Simulation summary

Nb6WIn [Pm-3]; DFT (r2SCAN); σ_abs/V for a small spherical nanoparticle in water at λ = 400–700 nm 12 μm²/μm³; σ_abs/V for a small spherical nanoparticle in water at λ = 700–1350 nm 3.0 μm²/μm³
MgPtCuIn [F-43m, No. 216]; DFT (r2SCAN); σ_abs/V for a small spherical nanoparticle in water at λ = 400–700 nm 22 μm²/μm³; σ_abs/V for a small spherical nanoparticle in water at λ = 700–1350 nm 2.4 μm²/μm³
ZrCu6Al6 [Immm]; DFT (r2SCAN); σ_abs/V for a small spherical nanoparticle in water at λ = 400–700 nm 14 μm²/μm³; σ_abs/V for a small spherical nanoparticle in water at λ = 700–1350 nm 5.1 μm²/μm³
Y2Rh5AgB2 [P4/mbm, No. 127]; DFT (r2SCAN); σ_abs/V for a small spherical nanoparticle in water at λ = 400–700 nm 17 μm²/μm³; σ_abs/V for a small spherical nanoparticle in water at λ = 700–1350 nm 4.2 μm²/μm³